[HSE06 hybrid DFT] Zr2Rh2BiSb in P-4m2 (remark: doubtful: it includes the strain energy of another functional's geometry): excess enthalpy over a mechanical mixture of F-43m ZrRhSb and F-43m ZrRhBi = 2.150 meV/atom
[SCAN] cubic Bi3Rh4SbZr4 in P-43m, No. 215 (remark: doubtful: it includes the strain energy of another functional's geometry): excess enthalpy over a mechanical mixture of F-43m ZrRhSb and F-43m ZrRhBi = 1.146 meV/atom